| Formula | Symmetry | System | Theory | Result |
|---|---|---|---|---|
| zincblende mercury selenide | - | -1.5% uniaxial strain along [111] | MACE-MPA-0 (machine-learned potential) | energy difference ΔE with respect to the unstrained lattice 1.142 meV atom⁻¹; σ (uniaxial, tension positive) -0.770 GPa |
| Be2ScWS3O3 | P1 | - | PET-OMAD-S (machine-learned potential) | shear modulus (VRH average) 54.41 GPa; aggregate Young's modulus Y (VRH) 141.4 GPa; ν (Hill average) 0.300; polycrystalline longitudinal sound velocity 6.169 km/s; vt (polycrystal) 3.299 km/s; θD from the mean sound velocity 466.7 K |